DFT results

a-InGaZnO4 at a low density of 5.24 g/cm³, Ga atom (bonded to 4 O; 3.33 Å from the defect) at an O vacancy holding one H (charge +1; as H on metal; the missing O was bonded to 1 In, 1 Ga and 1 Zn; nearest metals In at 2.1 Å, Zn at 2.4 Å, Ga at 3.3 Å, In at 3.5 Å and Zn at 3.7 Å) by LAK on r2SCAN geometries (remark: such values missed their lab check; a learned potential made the glass; includes a lasting rearrangement of the glass) -> gallium-71 quadrupolar coupling C_Q 14.8 MHz
amorphous Ga2O3, Ga atom (neighbours O at 1.81, 1.85, 1.88 and 1.89 Å; nearest metal Ga at 3.00 Å; 2.45 Å from the defect) at an O vacancy (charge +2; the missing O was bonded to 2 Ga; nearest metals Ga at 2.4 Å, Ga at 2.7 Å, Ga at 3.0 Å, Ga at 3.3 Å and Ga at 3.5 Å) by HSE06 on r2SCAN geometries (remark: such values missed their lab check; a learned potential made the glass) -> gallium-71 quadrupolar coupling C_Q -21.6 MHz, asymmetry parameter η of the electric field gradient tensor 0.45
amorphous In-Ga-Zn oxide (In:Ga:Zn = 2:2:1), Ga atom (bonded to 4 O at 1.80 to 1.88 Å), defect-free, quenched sample 7 by HSE06 on r2SCAN geometries (remark: such values missed their lab check; a learned potential made the glass) -> gallium-71 quadrupolar coupling C_Q -18.6 MHz
amorphous Ga-Zn oxide (Ga:Zn = 5:1), Ga atom (with a share of the trapped electrons; neighbours O at 1.88, 1.93 and 1.94 Å; nearest metal Ga at 2.47 Å; 2.36 Å from the defect) at interstitial H (charge -1; as a hydroxyl; nearest metals Ga at 2.4 Å, Ga at 2.4 Å, Zn at 2.9 Å, Ga at 2.9 Å and Ga at 3.3 Å) by r2SCAN meta-GGA (remark: such values missed their lab check; a learned potential made the glass; metals trap two of the electrons, and in HSE06 such forms are almost never as stable as charge +1) -> gallium-71 quadrupolar coupling C_Q -25.2 MHz, asymmetry parameter η of the electric field gradient tensor 0.64
amorphous mixed oxide of indium, gallium and zinc in the atomic proportions 1:2:1, Ga atom (bonded to 6 O; 3.86 Å from the defect) at interstitial H (charge -1; as H on metal; nearest metals Zn at 1.6 Å, In at 1.9 Å, Ga at 2.8 Å, In at 2.9 Å and In at 2.9 Å) by HSE06 on r2SCAN geometries (remark: such values missed their lab check; a learned potential made the glass; usually not the lowest form at this charge) -> gallium-71 quadrupolar coupling C_Q 13.9 MHz
non-crystalline In-Ga oxide of metal composition In:Ga = 1:5, Ga atom (bonded to 4 O; 3.97 Å from the defect) at an O vacancy (charge +2; the missing O was bonded to 1 In and 3 Ga; nearest metals In at 2.0 Å, Ga at 2.2 Å, Ga at 2.4 Å, Ga at 2.8 Å and Ga at 3.3 Å) by r2SCAN meta-GGA (remark: such values missed their lab check; a learned potential made the glass; includes a lasting rearrangement of the glass) -> gallium-71 quadrupolar coupling C_Q 26.0 MHz, asymmetry parameter η of the electric field gradient tensor 0.31
amorphous mixed oxide of indium, gallium and zinc in the atomic proportions 1:3:2, Ga atom (bonded to 5 O; 3.55 Å from the defect) at an O vacancy holding one H (charge +1; as H on metal; the missing O was bonded to 3 Ga and 1 Zn; nearest metals Ga at 1.8 Å, Ga at 2.2 Å, Ga at 2.3 Å, Zn at 2.3 Å and Ga at 2.9 Å) by LAK on r2SCAN geometries (remark: such values missed their lab check; a learned potential made the glass; the sign means little, as η is near 1) -> gallium-71 quadrupolar coupling C_Q -5.5 MHz
non-crystalline Ga-Zn oxide of metal composition Ga:Zn = 1:1, Ga atom (bonded to 4 O at 1.82 to 1.89 Å) (the highest in coupling of 3 such), no defects, quench #1 by r2SCAN with semicore states (remark: such values missed their lab check; a learned potential made the glass) -> gallium-71 quadrupolar coupling C_Q 13.7 MHz